Relaxed structures from a DFT study of a free-standing 5.38 nm thick (001) film of Al3Zr (I4/mmm); D023 structure, 37 atomic layers, both faces Al-terminated and cut 2.14 Å above the next Al/Zr layer

They can include metastable forms, forms that only their symmetry keeps from distorting, and reference structures, such as a clean host or a free molecule. Many lattices were held, and may come from another functional.

A film (38 Al and 12 Zr atoms), relaxed in PBEsol:
50
Lattice="3.998 0 0 0 3.998 0 0 0 66.6" pbc="T T F"
Al 1.999 0 7.591
Al 0 1.999 7.591
Al 0 0 9.68
Zr 1.999 1.999 9.727
Al 1.999 0 11.786
Al 0 1.999 11.786
Zr 1.999 1.999 13.813
Al 0 0 13.944
Al 1.999 0 16.069
Al 0 1.999 16.069
Al 1.999 1.999 18.225
Zr 0 0 18.33
Al 1.999 0 20.374
Al 0 1.999 20.374
Zr 0 0 22.422
Al 1.999 1.999 22.53
Al 1.999 0 24.686
Al 0 1.999 24.686
Al 0 0 26.837
Zr 1.999 1.999 26.949
Al 1.999 0 28.995
Al 0 1.999 28.995
Zr 1.999 1.999 31.039
Al 0 0 31.153
Al 1.999 0 33.3
Al 0 1.999 33.3
Al 1.999 1.999 35.447
Zr 0 0 35.561
Al 1.999 0 37.605
Al 0 1.999 37.605
Zr 0 0 39.651
Al 1.999 1.999 39.763
Al 1.999 0 41.914
Al 0 1.999 41.914
Al 0 0 44.07
Zr 1.999 1.999 44.178
Al 1.999 0 46.226
Al 0 1.999 46.226
Zr 1.999 1.999 48.27
Al 0 0 48.375
Al 1.999 0 50.531
Al 0 1.999 50.531
Al 1.999 1.999 52.656
Zr 0 0 52.787
Al 1.999 0 54.814
Al 0 1.999 54.814
Zr 0 0 56.873
Al 1.999 1.999 56.92
Al 1.999 0 59.009
Al 0 1.999 59.009

A film (38 Al and 12 Zr atoms), relaxed in r2SCAN:
50
Lattice="3.998 0 0 0 3.998 0 0 0 66.6" pbc="T T F"
Al 1.999 0 7.586
Al 0 1.999 7.586
Al 0 0 9.674
Zr 1.999 1.999 9.728
Al 1.999 0 11.789
Al 0 1.999 11.789
Zr 1.999 1.999 13.81
Al 0 0 13.961
Al 1.999 0 16.071
Al 0 1.999 16.071
Al 1.999 1.999 18.226
Zr 0 0 18.326
Al 1.999 0 20.377
Al 0 1.999 20.377
Zr 0 0 22.42
Al 1.999 1.999 22.538
Al 1.999 0 24.685
Al 0 1.999 24.685
Al 0 0 26.832
Zr 1.999 1.999 26.946
Al 1.999 0 28.992
Al 0 1.999 28.992
Zr 1.999 1.999 31.038
Al 0 0 31.156
Al 1.999 0 33.3
Al 0 1.999 33.3
Al 1.999 1.999 35.444
Zr 0 0 35.562
Al 1.999 0 37.608
Al 0 1.999 37.608
Zr 0 0 39.654
Al 1.999 1.999 39.768
Al 1.999 0 41.915
Al 0 1.999 41.915
Al 0 0 44.062
Zr 1.999 1.999 44.18
Al 1.999 0 46.223
Al 0 1.999 46.223
Zr 1.999 1.999 48.274
Al 0 0 48.374
Al 1.999 0 50.529
Al 0 1.999 50.529
Al 1.999 1.999 52.639
Zr 0 0 52.79
Al 1.999 0 54.811
Al 0 1.999 54.811
Zr 0 0 56.872
Al 1.999 1.999 56.926
Al 1.999 0 59.014
Al 0 1.999 59.014
